ordered PbHf₀.₅Ti₀.₅O₃ in P4mm, at 10 GPa by DFT (PBE) => atomic volume 12.8 Å3/atom
rhombohedral KNbO3 in R3m, +1% uniaxial strain along [11-20] by r2SCAN meta-GGA => computed minimum direct band gap 3.614 eV
InBiSTe₂, atomically thin sheet by DFT (PBE) => mean NN distance 2.906 angstrom, out-of-plane distance between the outermost atoms 7.124 angstrom, lattice constant a 4.188 angstrom, average nearest-neighbor distance at the 3-coordinate In site 2.653 angstrom
MgAl5 in P2/m by DFT (PBE) => computed E_gap 0.00 eV
SnPb₂Se₂Te in I4/mmm by DFT-LDA => lattice constant a 4.321 angstrom, lattice parameter c 18.32 angstrom, density ρ 7.949 g/cc, mean NN distance 3.005 angstrom
Cd₃SSeTe in Imm2 by PET-OMAD-S (machine-learned potential) => frequency of the lowest Γ-point optical mode (negative values denote imaginary frequencies) 32.93 cm⁻¹
ZrHfGeO₆ in P3m1 by DFT (PBE) (remark: doubtful) => m_e* 1.00 m_e
ordered Al₀.₅In₀.₅CuO₂ in P3̄m1, -1.6% biaxial strain in the (0001) plane by DFT-LDA => computed minimum direct band gap 1.305 eV
Sn₅MgO₆ in P4mm by HSE06@PBE => computed E_gap 1.13 eV
ordered Mg₀.₂₅Hg₀.₇₅S₀.₅Te₀.₅ in P3m1 by DFT (PBE) => bulk modulus B 40 GPa
TiF3, sheet, +1% biaxial strain in its plane by DFT (PBEsol) => N(E) within ~0.2 eV of E_F 1.011 states/eV per atom, DOS spin polarization near E_F 100 %, largest local magnetic moment (spin contribution) 0.823 μB
Mg2CdZnO4 in P4mm, +1.6% uniaxial strain along [110] by MACE-MPA-0 (machine-learned potential) => frequency of the lowest Γ-point optical mode (negative values denote imaginary frequencies) 81.36 cm⁻¹